## cadmium chloride (CdCl₂), two-dimensional crystal, untwisted bilayer, Cl over a subsurface Cl site of the other layer
PET-OMat-S+D3(BJ) (machine-learned potential) results
binding energy per unit area between the two layers: 0.182 J m-2

## SnSSe, two-dimensional crystal, 180°-twisted bilayer, Se-on-Se stacking
r2SCAN+D3(BJ) results
binding energy per unit area between the two layers: 0.277 J m-2

## ordered In₀.₅Ga₀.₅Te, two-dimensional crystal, bilayer, 0° twist, Te atop Te
PBE+D3(BJ) results
binding energy per unit area between the two layers: 0.183 J m-2

## WSeTe, two-dimensional crystal, two monolayers stacked with a 180° twist, tellurium above selenium
CHGNet 0.3.0+D3(BJ) (machine-learned potential) results
binding energy per unit area between the two layers: 0.420 J m-2

## SnS2, sheet, two layers, turned 180°, S over a deeper S
MACE-MPA-0+D3(BJ) (machine-learned potential) results
binding energy per unit area between the two layers: 0.391 J m-2

## antimony selenide (Sb₂Se₃), two-dimensional crystal, 180°-twisted bilayer, Se-on-Se stacking
PBE+D3(BJ) results
binding energy per unit area between the two layers: 0.225 J m-2

## molybdenum ditelluride (MoTe₂), two-dimensional crystal, 2L, θ = 180°, Te-over-hollow registry
LDA results
binding energy per unit area between the two layers: 0.154 J m-2

## bismuth sulfide (Bi₂S₃), two-dimensional crystal, parallel bilayer, S-on-Bi stacking
PET-OMAD-S+D3(BJ) (machine-learned potential) results
binding energy per unit area between the two layers: 0.510 J m-2

## Cd₂PCl, two-dimensional crystal, bilayer, 0° twist, Cd atop Cd
SevenNet-0+D3(BJ) (machine-learned potential) results
binding energy per unit area between the two layers: 0.198 J m-2

## Ge₂Sb₂S₅, two-dimensional crystal, untwisted bilayer, S over a subsurface S site of the other layer
rev-vdW-DF2 results
binding energy per unit area between the two layers: 0.304 J m-2

## MoSTe, two-dimensional crystal, two monolayers stacked with a 180° twist, sulfur above tellurium
MACE-MPA-0+D3(BJ) (machine-learned potential) results
binding energy per unit area between the two layers: 0.294 J m-2

## ordered In₀.₅Ga₀.₅Se₀.₅Te₀.₅, two-dimensional crystal, two monolayers stacked with a 180° twist, tellurium above selenium
r2SCAN+D3(BJ) results
binding energy per unit area between the two layers: 0.152 J m-2

## WS2, sheet, two layers, parallel, S over a hollow
rev-vdW-DF2 results
binding energy per unit area between the two layers: 0.359 J m-2

## MoSSe, sheet, two layers, parallel, Se over S
PET-OMAD-S+D3(BJ) (machine-learned potential) results
binding energy per unit area between the two layers: 0.599 J m-2

## titanium disulfide (TiS₂), two-dimensional crystal, untwisted bilayer, S over a subsurface S site of the other layer
PBE+D3(BJ) results
binding energy per unit area between the two layers: 0.502 J m-2

## Bi₂SeTe₂, two-dimensional crystal, 180°-twisted bilayer, Te-on-Te stacking
MACE-MPA-0+D3(BJ) (machine-learned potential) results
binding energy per unit area between the two layers: 0.265 J m-2

## Y₂Te₂Se, two-dimensional crystal, two monolayers stacked with a 180° twist, tellurium above yttrium
r2SCAN+D3(BJ)-ATM results
binding energy per unit area between the two layers: 0.226 J m-2

## BiSbSTe₂, two-dimensional crystal, 180°-twisted bilayer, Te-on-Te stacking
RPBE+D3 results
binding energy per unit area between the two layers: 0.170 J m-2

## indium sulfide (In₂S₃), two-dimensional crystal, two monolayers stacked with a 180° twist, sulfur above indium
PET-OMAD-S+D3(BJ) (machine-learned potential) results
binding energy per unit area between the two layers: 0.517 J m-2

## InAlO₃, two-dimensional crystal, 2L, θ = 180°, O aligned over a deeper O atom
PBE+D3(BJ) results
binding energy per unit area between the two layers: 0.390 J m-2

## Sb2Te3, sheet, two layers, turned 180°, Te over Sb
PBE+D3(BJ) results
binding energy per unit area between the two layers: 0.436 J m-2

## cadmium bromide (CdBr₂), two-dimensional crystal, 180°-twisted bilayer, Br-on-Br stacking
rev-vdW-DF2 results
binding energy per unit area between the two layers: 0.121 J m-2

## bismuth selenide (Bi₂Se₃), two-dimensional crystal, bilayer, 0° twist, Se atop Se
PBE+D4 results
binding energy per unit area between the two layers: 0.211 J m-2

## tungsten diselenide (WSe₂), two-dimensional crystal, parallel bilayer, Se-on-W stacking
rev-vdW-DF2 results
binding energy per unit area between the two layers: 0.330 J m-2

## SbGaSe₂S, two-dimensional crystal, bilayer, 0° twist, Se atop Se
HSEsol results
remark: doubtful: it includes the strain energy of another functional's geometry
binding energy per unit area between the two layers: 0.079 J m-2

## GeBi₂SeTe₃, two-dimensional crystal, 180°-twisted bilayer with Se directly above non-interfacial Te
r2SCAN+rVV10 results
remark: doubtful: it includes the strain energy of another functional's geometry
binding energy per unit area between the two layers: 0.260 J m-2

## ordered AlSe₀.₅S₀.₅, two-dimensional crystal, two monolayers stacked with a 180° twist, selenium above sulfur
PBE+D3(BJ) results
binding energy per unit area between the two layers: 0.191 J m-2

## Pt3Se4Te2, sheet, two layers, parallel, Se over Se
PBE+D3(BJ) results
binding energy per unit area between the two layers: 0.385 J m-2

## MoS2, sheet, two layers, parallel, S over a hollow
MACE-MPA-0+D3(BJ) (machine-learned potential) results
binding energy per unit area between the two layers: 0.562 J m-2